| formula | symmetry | system | functional | remark | result |
|---|---|---|---|---|---|
| 2H-MoTe$_2$ | P6$_3$/mmc, No. 194 | Mn$_{\mathrm{i}}$ center, Δμ$_i$ = 0 for all elements, relative to the elemental phases | rev-vdW-DF2 with HSE06 band edges | a lower state may be missing; not checked against measurements | formation energy with the Fermi level at midgap 0.80 eV; most stable charge state with the Fermi level at midgap 0.00 e |
| ordered Hf$_{0.5}$Zr$_{0.5}$O$_2$ | P2$_1$, No. 4 | Li$_{\mathrm{Zr}}$ center, ordered structure, atoms exchanged with the bulk elements | HSE06 | a hybrid suits this metal reservoir poorly; not checked against measurements | formation energy with the Fermi level at midgap 6.65 eV; most stable charge state with the Fermi level at midgap -3 e; formation energy in the +2 charge state with the Fermi level at the valence band maximum 8.28 eV; formation energy in the +1 charge state with the Fermi level at the valence band maximum 9.17 eV; formation energy in the -1 charge state with the Fermi level at the valence band maximum 11.85 eV; formation energy in the -3 charge state with the Fermi level at the valence band maximum 15.25 eV |
| 3R-MoS$_2$ | R3m, No. 160 | Ca$_{\mathrm{Mo}}$ center, Δμ$_i$ = 0 for all elements, relative to the elemental phases | HSE06 | a hybrid suits this metal reservoir poorly; not checked against measurements | formation energy with the Fermi level at midgap 2.96 eV; most stable charge state with the Fermi level at midgap -2 e; formation energy in the 0 charge state with the Fermi level at the valence band maximum 3.56 eV; formation energy in the -1 charge state with the Fermi level at the valence band maximum 3.61 eV; formation energy in the -2 charge state with the Fermi level at the valence band maximum 4.25 eV; formation energy in the -3 charge state with the Fermi level at the valence band maximum 5.54 eV |
| tetragonal BaTiO3 | P4mm | Au on Ti's site, with the pure elements as reservoirs | rev-vdW-DF2 with HSE06 band edges | the perfect host is probably unstable at 0 K; not checked against measurements | formation energy with the Fermi level at midgap 10.32 eV; most stable charge state with the Fermi level at midgap -1 e |
| orthorhombic Sb$_2$Se$_3$ | - | As$_{\mathrm{i}}$ center, Δμ$_i$ = 0 for all elements, relative to the elemental phases | rev-vdW-DF2 with HSE06 band edges | a lower state may be missing; not checked against measurements | formation energy with the Fermi level at midgap 1.09 eV; most stable charge state with the Fermi level at midgap 3 e |
| cubic ordered Mg$_{0.25}$Zn$_{0.75}$Se | P$\bar{4}$3m, No. 215 | Li$_{\mathrm{Zn}}$ center, ordered structure, atoms exchanged with the bulk elements | r2SCAN with HSE06 band edges | not checked against measurements | formation energy with the Fermi level at midgap -0.36 eV; most stable charge state with the Fermi level at midgap -1 e |
| triclinic ordered GeSe$_{0.25}$S$_{0.75}$ | P$\bar{1}$, No. 2 | Na$_{\mathrm{Ge}}$ center, ordered alloy, Wyckoff position 2i, CN = 3 (S), d$_{avg}$ = 2.44 Å, Δμ = 0 relative to the pure elements | r2SCAN+rVV10 with HSE06 band edges | not checked against measurements | formation energy with the Fermi level at midgap -1.95 eV; most stable charge state with the Fermi level at midgap -1 e |
| ordered inverse spinel Zn$_2$SnO$_4$ | P4$_1$22, No. 91 | Mg$_{\mathrm{Zn}}$ center, 4a site, 6-fold coordinated by O, average neighbour distance 2.13 Å, with elemental reservoirs | rev-vdW-DF2 with HSE06 band edges | not checked against measurements | formation energy with the Fermi level at midgap -2.94 eV; most stable charge state with the Fermi level at midgap 0.00 e |
| tetragonal PbTiO$_3$ | P4mm, No. 99 | P$_{\mathrm{Pb}}$ center, Δμ$_i$ = 0 for all elements, relative to the elemental phases | HSE06 | not checked against measurements | formation energy with the Fermi level at midgap 0.20 eV |
| monoclinic ordered Sc$_{0.125}$Al$_{0.875}$N | Cm, No. 8 | Nb$_{\mathrm{Sc}}$ center, ordered structure, atoms exchanged with the bulk elements | rev-vdW-DF2 with HSE06 band edges | not checked against measurements | formation energy with the Fermi level at midgap 2.40 eV; most stable charge state with the Fermi level at midgap 2 e |
| cubic La$_2$O$_3$ | - | W$_{\mathrm{i}}$ center, Δμ$_i$ = 0 for all elements, relative to the elemental phases | HSE06 | a lower state may be missing; a hybrid suits this metal reservoir poorly; not checked against measurements | formation energy with the Fermi level at midgap 2.40 eV; most stable charge state with the Fermi level at midgap 4 e; formation energy in the +5 charge state with the Fermi level at the valence band maximum -9.91 eV; formation energy in the +4 charge state with the Fermi level at the valence band maximum -7.49 eV; formation energy in the +3 charge state with the Fermi level at the valence band maximum -4.95 eV; formation energy in the +2 charge state with the Fermi level at the valence band maximum -1.54 eV |
| B-Nb$_2$O$_5$ | - | Ba$_{\mathrm{Nb}}$ center, Δμ$_i$ = 0 for all elements, relative to the elemental phases | rev-vdW-DF2 with HSE06 band edges | not converged with the cell's size; not checked against measurements | formation energy with the Fermi level at midgap 5.72 eV; most stable charge state with the Fermi level at midgap -3 e |
| rock-salt PbSe | Fm-3m | interstitial Al, with the pure elements as reservoirs | HSE06 | a lower state may be missing; not checked against measurements | formation energy with the Fermi level at midgap 0.04 eV; most stable charge state with the Fermi level at midgap 3 e; formation energy in the +3 charge state with the Fermi level at the valence band maximum -1.04 eV |
| alpha-GeTe | R3m, No. 160 | O$_{\mathrm{Te}}$ center, Δμ$_i$ = 0 for all elements, relative to the elemental phases | r2SCAN+rVV10 with HSE06 band edges | not checked against measurements | formation energy with the Fermi level at midgap -1.22 eV; most stable charge state with the Fermi level at midgap -3 e |
| zinc-blende ZnS | F$\bar{4}$3m, No. 216 | Ir$_{\mathrm{Zn}}$ center, Δμ$_i$ = 0 for all elements, relative to the elemental phases | r2SCAN with HSE06 band edges | not checked against measurements | formation energy with the Fermi level at midgap 3.64 eV; most stable charge state with the Fermi level at midgap 0.00 e |
| cubic AlP | - | Pb$_{\mathrm{Al}}$ center, Δμ$_i$ = 0 for all elements, relative to the elemental phases | r2SCAN with HSE06 band edges | not checked against measurements | formation energy with the Fermi level at midgap 2.18 eV; most stable charge state with the Fermi level at midgap 1 e |
| cubic ordered Ga$_{0.75}$Al$_{0.25}$P | P$\bar{4}$3m, No. 215 | Ag$_{\mathrm{Al}}$ center, ordered structure, atoms exchanged with the bulk elements | HSE06 | not checked against measurements | formation energy with the Fermi level at midgap 3.08 eV; most stable charge state with the Fermi level at midgap -2 e; formation energy in the 0 charge state with the Fermi level at the valence band maximum 3.95 eV; formation energy in the -1 charge state with the Fermi level at the valence band maximum 4.45 eV; formation energy in the -2 charge state with the Fermi level at the valence band maximum 5.37 eV |
| monoclinic Al$_7$BN$_8$ | Cm, No. 8 | Pd$_{\mathrm{Al}}$ center, ordered alloy, 4-fold N-coordinated 4b site, mean host bond length 1.90 Å, pure-element chemical potentials | r2SCAN with HSE06 band edges | not checked against measurements | formation energy with the Fermi level at midgap 6.69 eV; most stable charge state with the Fermi level at midgap -1 e |
| Mg3CdTe4 | P-43m | W on Mg's site, an ordered alloy, with the pure elements as reservoirs | rev-vdW-DF2 with HSE06 band edges | not checked against measurements | formation energy with the Fermi level at midgap 5.62 eV; most stable charge state with the Fermi level at midgap 1 e |
| CdI2-type HfS$_2$ | - | Cd$_{\mathrm{Hf}}$ center, Δμ$_i$ = 0 for all elements, relative to the elemental phases | HSE06 | a hybrid suits this metal reservoir poorly; not checked against measurements | formation energy with the Fermi level at midgap 5.64 eV; most stable charge state with the Fermi level at midgap -2 e; formation energy in the 0 charge state with the Fermi level at the valence band maximum 6.54 eV; formation energy in the -2 charge state with the Fermi level at the valence band maximum 7.51 eV |
| rutile GeO2 | P42/mnm | interstitial Co, with the pure elements as reservoirs | HSE06 | a lower state may be missing; a hybrid suits this metal reservoir poorly; not checked against measurements | formation energy with the Fermi level at midgap 1.19 eV; most stable charge state with the Fermi level at midgap 2 e; formation energy in the +3 charge state with the Fermi level at the valence band maximum -4.04 eV; formation energy in the +2 charge state with the Fermi level at the valence band maximum -2.59 eV; formation energy in the +1 charge state with the Fermi level at the valence band maximum 0.40 eV |
| orthorhombic perovskite PbZrO$_3$ | Pbam, No. 55 | Fe$_{\mathrm{Zr}}$ center, Δμ$_i$ = 0 for all elements, relative to the elemental phases | rev-vdW-DF2 with HSE06 band edges | not checked against measurements | formation energy with the Fermi level at midgap 6.76 eV; most stable charge state with the Fermi level at midgap -1 e |
| BiSbTe3 | P2/m | interstitial Zn, an ordered alloy, with the pure elements as reservoirs | r2SCAN+rVV10 with HSE06 band edges | an unsure finite-size correction; a lower state may be missing; not checked against measurements | formation energy with the Fermi level at midgap 0.21 eV; most stable charge state with the Fermi level at midgap 2 e |
| tetragonal ordered AlSb$_{0.5}$As$_{0.5}$ | P$\bar{4}$m2, No. 115 | Bi$_{\mathrm{Sb}}$ center, ordered structure, atoms exchanged with the bulk elements | r2SCAN+rVV10 with HSE06 band edges | not checked against measurements | formation energy with the Fermi level at midgap 0.65 eV; most stable charge state with the Fermi level at midgap 0.00 e |
| zinc-blende InSb | F$\bar{4}$3m, No. 216 | K$_{\mathrm{i}}$ center, Δμ$_i$ = 0 for all elements, relative to the elemental phases | rev-vdW-DF2 with HSE06 band edges | an unsure finite-size correction; a lower state may be missing; not checked against measurements | formation energy with the Fermi level at midgap -0.07 eV; most stable charge state with the Fermi level at midgap 1 e |
| normal spinel MgAl2O4 | - | Bi on Al's site, with the pure elements as reservoirs | rev-vdW-DF2 with HSE06 band edges | not checked against measurements | formation energy with the Fermi level at midgap 8.07 eV; most stable charge state with the Fermi level at midgap 0.00 e |
| tetragonal ordered Ga$_{0.5}$Al$_{0.5}$Sb | P$\bar{4}$m2, No. 115 | Ti$_{\mathrm{Al}}$ center, ordered structure, atoms exchanged with the bulk elements | r2SCAN+rVV10 with HSE06 band edges | not checked against measurements | formation energy with the Fermi level at midgap 0.98 eV; most stable charge state with the Fermi level at midgap 0.00 e |
| wurtzite BeO | P63mc | interstitial Fe, with the pure elements as reservoirs | r2SCAN with HSE06 band edges | a lower state may be missing; not checked against measurements | formation energy with the Fermi level at midgap 9.10 eV; most stable charge state with the Fermi level at midgap 1 e |
| cubic ordered Ga$_{0.875}$Al$_{0.125}$As | F$\bar{4}$3m, No. 216 | C$_{\mathrm{Al}}$ center, ordered structure, atoms exchanged with the bulk elements | r2SCAN with HSE06 band edges | not checked against measurements | formation energy with the Fermi level at midgap 5.26 eV; most stable charge state with the Fermi level at midgap 1 e |
| tetragonal ordered In$_{0.5}$Al$_{0.5}$P | P$\bar{4}$m2, No. 115 | B$_{\mathrm{i}}$ center, Δμ$_i$ = 0 for all elements, relative to the elemental phases | rev-vdW-DF2 with HSE06 band edges | a lower state may be missing; not checked against measurements | formation energy with the Fermi level at midgap 3.52 eV; most stable charge state with the Fermi level at midgap 1 e |
| luzonite-type Ga$_{0.75}$Al$_{0.25}$As | - | Pt$_{\mathrm{Al}}$ center, ordered structure, atoms exchanged with the bulk elements | r2SCAN with HSE06 band edges | a lower state may be missing; not checked against measurements | formation energy with the Fermi level at midgap 2.38 eV; most stable charge state with the Fermi level at midgap 0.00 e |
| orthorhombic ordered Mg$_{0.5}$Zn$_{0.5}$O | Pmc2$_1$, No. 26 | H$_{\mathrm{i}}$ center, ordered structure, atoms exchanged with the bulk elements | HSE06 | a lower state may be missing; not checked against measurements | formation energy with the Fermi level at midgap -0.21 eV; most stable charge state with the Fermi level at midgap 1 e; formation energy in the +1 charge state with the Fermi level at the valence band maximum -2.14 eV |